DFT (LDA) predicts that the (101) surface of LaNi4Si2 in I4/mcm (7.7 Å film) has a mean density of states in a window of roughly ±0.2 eV centred on EF of 0.735 states/eV per atom.
MGGAC predicts that InNiY2 (110) in P4/mmm, tetragonal (7.2 Å thick) has a mean density of states in a window of roughly ±0.2 eV centred on EF of 0.834 states/eV per atom.
DFT-HSE06 predicts that Rh3RuHf4 in I4/mmm, tetragonal has a mean density of states in a window of roughly ±0.2 eV centred on EF of 0.552 states/eV per atom.
DFT-HSE06 predicts that a (110)-oriented slab of RhFe2Zr3 (≈9-Å-thick layer, film plane {110} in the underlying cubic frame, outermost Fe exchanged for Ru) has a mean density of states in a window of roughly ±0.2 eV centred on EF of 0.442 states/eV per atom.
WC gives InCu2Au3 (010) in Cmmm, orthorhombic (12.9 Å thick) a mean density of states in a window of roughly ±0.2 eV centred on EF of 0.302 states/eV per atom.
BEEF-vdW gives the (010) surface of MgAu3Zn4 in C2/m (9.1 Å film) a mean density of states in a window of roughly ±0.2 eV centred on EF of 0.299 states/eV per atom.
vdW-DF3-opt2 predicts that CuPd3Pt2 (110) in P4/mmm, tetragonal (5.8 Å thick) has a mean density of states in a window of roughly ±0.2 eV centred on EF of 1.609 states/eV per atom.
HISS+SOC predicts that Zn2IrTi (110) in F-43m, cubic (12.9 Å thick) (remark: doubtful: the cells may differ in a second way, such as a distortion that only some of them made, so their differences needn't come from the stated change) has a mean density of states in a window of roughly ±0.2 eV centred on EF of 0.372 states/eV per atom.
DFT-PBEsol predicts that GaZnAg in P3m1, trigonal has a mean density of states in a window of roughly ±0.2 eV centred on EF of 0.318 states/eV per atom and an average vF of 10.15 10⁵ m/s.
mBEEF gives the (001) surface of Ag3Al in C2/c (4.7 Å film) a mean density of states in a window of roughly ±0.2 eV centred on EF of 0.417 states/eV per atom.
DFT-PBEsol predicts that Cu5Pt7 (010) in C2/m, monoclinic (12.1 Å thick) has a mean density of states in a window of roughly ±0.2 eV centred on EF of 1.130 states/eV per atom.
optB86b-vdW gives CoRhHfSc in F-43m, cubic a mean density of states in a window of roughly ±0.2 eV centred on EF of 0.767 states/eV per atom, an average vF of 4.028 10⁵ m/s, a spin polarization near the Fermi level of 0.79 % and a maximum site-projected spin moment of 0.615 μ_B.